Calculated properties

| compound | symmetry | case | theory | remark | result |
|---|---|---|---|---|---|
| the gas-phase dissociative ionization e⁻ + HfMe → Hf⁺ + CH3 + 2 e⁻ | - | - | r2SCAN-D4//ωB97X-D3(BJ) | not checked against measurements; an atom's spin-orbit lowering may be too small | thermochemical threshold energy at 0 K 9.44 eV |
| the aqueous equilibrium [TiO(H2O)5]²⁺ + H3PO4 ⇌ [TiO(H3PO4)(H2O)4]²⁺ + H2O | - | ligand, in any protonation state: phosphate | PBE0-D3(BJ)/SMD//B3LYP-D4 with 12 explicit outer waters | not checked against measurements, and ωB97M-V/SMD's mean absolute error on binding constants is 1.8 log units | log10 of the equilibrium constant at 25 °C -0.9 |
| W_Ga with added H near the a-HfO2/a-InGa3Zn2O8 interface | - | 1.5 Å into the a-InGa3Zn2O8 from interface 1 | HISS | one site in one model; includes a wider rearrangement of the stack; not checked against measurements | binding energy (positive if bound) relative to a free H atom (Fermi level at the CBM of amorphous InGa3Zn2O8) 3.27 eV |
| beta-gallium(III) oxide | C2/m, monoclinic | F_O–C_O, charge 0, spin 1/2, on the O site with 3 Ga at a mean 1.91 Å and the O site with 3 Ga at a mean 1.87 Å, about C1 symmetry, nucleus: O with 3 Ga at 1.84 to 1.95 Å, 2.81 Å from the atom with the most spin | r2SCAN on HSE06 geometries | this charge is never the stable one | quadrupole coupling eQVzz/h of ¹⁷O 6.32 MHz; net spin on the atom (in its Voronoi cell) 0.047 electrons |